{"formula": "Mg6 S1 Se5", "sg": "C2/m", "xc": "DFT-PBEsol", "remark": "doubtful", "average electron effective mass [m0]": 0.29}
{"formula": "Ge1 Li2 Te4 Zn1", "sg": "I-4", "xc": "PBEsol+D3(BJ)", "remark": "doubtful", "average electron effective mass [m0]": 0.59}
{"formula": "In2 N5 Sc3", "sg": "C2/m", "xc": "DFT-r2SCAN", "average electron effective mass [m0]": 0.53}
{"formula": "Mg2 Se4 Te1 Zn3", "sg": "R3m", "xc": "DFT-r2SCAN", "average electron effective mass [m0]": 0.15}